At the r²SCAN level, interstitial Zn in amorphous Ru72B28 (relaxed from the largest voids, mean over sites) (remark: a learned potential made the glass) shows an atoms-in-molecules (AIM) charge on Zn at the saddle of the easiest diffusion jump of 0.39 e, a Bader atomic volume of Zn at the saddle point of the lowest-barrier jump of 10.5 Å3, a magnetic moment of Zn at the saddle point of the jump with the lowest migration barrier of 0 μB and a first-neighbor distance of Zn at the saddle of the hop with the lowest activation energy of 2.27 angstrom.
According to r²SCAN, interstitial Zn in amorphous Na2Si2O5 (charge +2, mean over cells) (remark: a learned potential made the glass) has a Bader charge of Zn at the transition state of migration of 1.38 e, a M_tot (migration transition state) of 0.0 μB, a distance between Zn and the closest neighboring atom in the activated state of migration of 1.89 angstrom and an elastic strain energy of the glass network at the migration transition state of 4.21 eV.
According to r²SCAN, interstitial Zn in amorphous Ni50Ta50 (relaxed from the largest voids, mean over sites) (remark: a learned potential made the glass) has an atoms-in-molecules (AIM) charge on Zn at the saddle of the easiest diffusion jump of -0.37 e, a Bader atomic volume of Zn at the saddle point of the lowest-barrier jump of 13.2 Å3, a magnetic moment of Zn at the saddle point of the jump with the lowest migration barrier of 0 μB and a first-neighbor distance of Zn at the saddle of the hop with the lowest activation energy of 2.25 angstrom.
According to r²SCAN, zinc hopping between interstitial positions in dinickel silicide in Pnma (axes b < a < c) has a Q_Bader(Zn), lowest-energy state of 0.34 e, a Zn magnetic moment in the lowest-energy configuration of 0 μB, a ground-state relaxation volume of 20.0 Å3, a shortest Zn–Ni interatomic distance in the most stable configuration of 2.35 angstrom and a shortest Zn–Si interatomic distance in the most stable configuration of 2.53 angstrom.